First-principles data

α-quartz SiO2, nearest-neighbor P_Si–C_O pair, charge 0, spin 1/2, about C1 symmetry, nucleus: O with 1 P at 1.58 Å and 1 Si at 1.65 Å, 2.64 Å from the atom with the most spin by HSE06 hybrid DFT -> isotropic ¹⁷O HFCC -7.14 MHz, electron–nuclear dipolar coupling constant T for ¹⁷O (A∥ = A_iso + 2T) -5.52 MHz, ¹⁷O NQCC -6.99 MHz, η_Q 0.15, site spin magnetisation (Voronoi-cell integration) 0.029 electrons, atomic s spin population ρ_s (PAW sphere) 0.001 electrons